{"compound": "HgGaBr4", "space_group": "P-1", "method": "HSE06+D3(BJ)", "formation energy [eV/atom]": -0.99}
{"compound": "Ge4C", "space_group": "C2/m", "method": "HSE06 hybrid DFT", "remark": "doubtful: it includes the strain energy of another functional's geometry", "formation energy [eV/atom]": 0.40}
{"compound": "KSrZr2O6 (potassium strontium zirconium oxide)", "space_group": "P4/mmm", "method": "OFR2", "formation energy [eV/atom]": -2.96}
{"compound": "MgHgS2 (magnesium mercury sulfide)", "space_group": "R3m", "method": "DFT-LDA", "formation energy [eV/atom]": -0.90}
{"compound": "B2 CaO", "method": "PBEsol+D3(BJ)", "formation energy [eV/atom]": -2.89, "observed": "CaO (cubic, Fm-3m): formation enthalpy = -634.9 kJ/mol (298 K)"}
{"compound": "Rb2MoOBr5", "space_group": "I4mm", "method": "r2SCAN meta-GGA", "formation energy [eV/atom]": -1.62}
{"compound": "Zr2Nb2CoIrSi4", "space_group": "C222", "method": "r2SCAN meta-GGA", "formation energy [eV/atom]": -0.53}
{"compound": "Ni6Ge2Si", "space_group": "P-62m", "method": "optPBE-vdW", "remark": "doubtful: it relaxed to a cell whose proportions differ from the given one's by over 8%", "formation energy [eV/atom]": -0.35}